GGA-PBEsol gives substitutional gallium on the silicon site (Ga_Si) (next to 1 Ge and 3 Si) in ordered Ge0.4Si0.6 (space group I4_1, No. 80) (1-in-24 replacement) (remark: doubtful) an energy of substitution of 0.45 eV. AM05+SOC gives substitutional phosphorus on the tellurium site (P_Te) in RhGeTe (space group Pbca, No. 61) (1-in-8 replacement) (remark: doubtful: it includes the strain energy of another functional's geometry) an energy of substitution of 0.84 eV. r²SCAN gives substitutional arsenic on the tin site (As_Sn) in CaMgSn (space group P4/nmm, No. 129) (1-in-8 replacement) an energy of substitution of -0.49 eV. PET-OMAD-S (machine-learned potential) predicts that Cl substituting for S (site 6 of 6) in Mo3ReS6Te2 (space group P1) (1 in 12) (remark: doubtful: it includes the strain energy of another functional's geometry) has an energy of substitution of 0.80 eV. r²SCAN gives substitutional tantalum on the hafnium site (Ta_Hf) in HfNiAuAl (space group P-3m1, No. 164) (1-in-8 replacement) an energy of substitution of 1.33 eV. HSE predicts that substitutional manganese on the titanium site (Mn_Ti) (15-fold site) in Ti5Sn3 (space group P6_3/mcm, No. 193) (1-in-20 replacement) has an energy of substitution of 0.66 eV. SevenNet-l3i5 (machine-learned potential) gives Ir substituting for Rh in Sc4RhCo2Zn (space group R-3m) (1 in 4) an energy of substitution of -0.22 eV. HSE predicts that substitutional ruthenium on the niobium site (Ru_Nb) in orthorhombic KNbO3 (1-in-8 replacement) has an energy of substitution of 7.17 eV. GGA-PBEsol predicts that substitutional indium on the germanium site (In_Ge) in Y2GeMoO8 (space group I-4, No. 82) (1-in-4 replacement) has an energy of substitution of 3.31 eV. LDA gives substitutional platinum on the zirconium site (Pt_Zr) in BaZrO3 (space group I4/mcm, No. 140) (1-in-8 replacement) (remark: doubtful: it includes the strain energy of another functional's geometry) an energy of substitution of 8.73 eV. GGA-PBEsol gives substitutional cobalt on the iron site (Co_Fe) in Fe2TiO5 (space group C2/c, No. 15) (1-in-8 replacement) an energy of substitution of 1.21 eV. AM05 predicts that substitutional silver on the yttrium site (Ag_Y) in Y2C3N6 (space group C2/m, No. 12) (1-in-6 replacement) (remark: doubtful: it includes the strain energy of another functional's geometry) has an energy of substitution of 9.28 eV. rVV10 predicts that substitutional phosphorus on the sulfur site (P_S) (site 1 of 8) in Hf2ZrNbS8 (space group P3m1, No. 156) (1-in-24 replacement) has an energy of substitution of 2.63 eV. WC gives substitutional fluorine on the oxygen site (F_O) in Ca4AsBiO (space group I4mm, No. 107) (1-in-5 replacement) (remark: doubtful: it includes the strain energy of another functional's geometry) an energy of substitution of 1.00 eV. GGA-PBEsol gives substitutional bromine on the selenium site (Br_Se) in Pd3Se2 (space group R3, No. 146) (1-in-14 replacement) an energy of substitution of 0.88 eV. GGA-PBEsol gives Ca substituting for Mg (13-fold site) in Mg2Ga (space group P-62m) (1 in 18) an energy of substitution of -0.64 eV. AM05 predicts that Cd substituting for In in InGaZnO4 (space group R3m) (1 in 4) (remark: doubtful: it includes the strain energy of another functional's geometry) has an energy of substitution of 2.75 eV. HSE gives Al substituting for Zn in MgAgZn2 (space group I4/mmm) (1 in 16) an energy of substitution of 0.21 eV. r2SCAN+D3(BJ) gives Ge substituting for B in GaBNP (space group Pmc21) (1 in 8) an energy of substitution of 2.09 eV. vdW-DF2 gives substitutional hafnium on the calcium site (Hf_Ca) in ordered Ba0.75Ca0.25 (space group C2/m, No. 12) (1-in-8 replacement) (remark: doubtful: it includes the strain energy of another functional's geometry) an energy of substitution of 2.29 eV. r2SCAN+D3(BJ)+SOC predicts that substitutional chlorine on the nitrogen site (Cl_N) in TaMoN (space group P4/nmm, No. 129) (1-in-8 replacement) has an energy of substitution of 5.47 eV. SOGGA11 gives substitutional hafnium on the lanthanum site (Hf_La) in LaRh2P2 (space group Cmme, No. 67) (1-in-6 replacement) (remark: doubtful: it includes the strain energy of another functional's geometry) an energy of substitution of 1.52 eV. MACE-MPA-0 (machine-learned potential) gives substitutional zinc on the aluminum site (Zn_Al) (12-fold site) in HfFe4Al8 (space group I4/mmm, No. 139) (1-in-32 replacement) an energy of substitution of 0.63 eV. GGA-PBEsol predicts that substitutional gallium on the tin site (Ga_Sn) in AgBiSnS4 (space group Imma, No. 74) (1-in-4 replacement) has an energy of substitution of 0.26 eV.